interstitial H in loosely packed, low-density amorphous InGaZnO4 (4.75 g/cm³), sample #8 (168 atoms), Fermi level at the CBM, relative to ½H2 by HSE06 (relaxed in HSE06) (remark: a learned potential made the glass; the activation energy is too high, to judge by measurements) → formation energy of the most stable site plus percolation barrier for migration, charge +1 0.58 eV